Calculations on AgLiSO4 [P6_3] with DFT-PBE yield a cell volume per atom of 13 Å^3/atom.
With DFT-PBEsol, we obtain for Ru3Ir [P-3m1] (+2% biaxial strain in the (11-20) plane) a DOS near EF (about ±0.2 eV) of 0.867 states/eV per atom, a strain energy of 24.23 meV per atom and a direction-averaged in-plane stress σip (positive for tension) of 14.06 GPa.
Calculations on Cd3ZnTe4 [P-43m] with DFT-PBEsol yield a Voigt-Reuss-Hill Poisson ratio ν_VRH of 0.339, a longitudinal sound velocity vl (polycrystalline) of 3.356 km/s, a speed of sound (shear waves, polycrystal) of 1.655 km/s and a Debye temperature from elastic constants of 173.1 K.
With HSE06@PBE, we obtain for NaTa3O8 [Pmmn] (uniaxially strained by -1.2% along [010]) a calculated energy gap of 5.1 eV.
Calculations on CoPd [P4/mmm] with DFT-r2SCAN yield a magnetization M of 1.2 μ_B/atom. As measured, CoPd (phase not stated) has a saturation moment per atom of 1.16 μB.
With PBE0, we obtain for Al3PAsSb [Cm] a calculated energy gap of 2.1 eV.
Calculations on NiFe [C2/m] with DFT-r2SCAN yield a DOS near EF (about ±0.2 eV) of 0.747 states/eV per atom, an average electron speed at the Fermi level of 3.484 10⁵ m/s, a spin polarization around the Fermi energy of -64.59 % and a largest atomic spin magnetic moment of 2.870 μB. Experiment gives Fe0.5Ni0.5 (alloy, Fm-3m) an ordered moment of 2.6 μB (for Fe, neutron diffraction and magnetometry).
Calculations on Ca4Ni6SO16 [Fmm2] with PBE+U yield a formation energy from the elements of -1.7 eV/atom.
Calculations on TiPtSi [F-43m] with DFT-r2SCAN (remark: doubtful: it includes the strain energy of another functional's geometry) yield a formation energy from the elements of -1.1 eV/atom.
With r2SCAN+rVV10, we obtain for ordered SnS0.5Se0.25Te0.25 [Pm] a crystallographic density Dx of 5.623 g cm⁻³, an average nearest-neighbor distance of 2.682 Å, a length of lattice vector a of 4.681 Å, a cell length b of 4.103 Å, a length of lattice vector c of 11.46 Å and a lattice parameter β (conventional cell) of 90.22 deg.
With PET-OMat-S (machine-learned potential), we obtain for Sn2Pb3Ge5 [I-4m2] a cell volume per atom of 32 Å^3/atom.
Calculations on γ-molybdenum monocarbide with PET-OMAD-S (machine-learned potential) yield a formation energy from the elements of -0.2 eV/atom. As measured, it has a formation enthalpy of -8.4 kJ/mol, or -0.0435 eV/atom (simple hexagonal, 298 K).
Calculations on AuBiH4 [Cmmm] with r2SCAN+D4 yield a DOS near EF (about ±0.2 eV) of 0.226 states/eV per atom.
With PET-OMat-S (machine-learned potential), we obtain for In4AlNP4 [R3m] a cell volume per atom of 23 Å^3/atom.
With WC, we obtain for CrTaC2 [P4/mmm] a calculated energy gap of 0.0 eV.
Calculations on ordered In0.6Al0.4As0.6P0.4 [R3m] with DFT-r2SCAN yield a cell volume per atom of 25 Å^3/atom.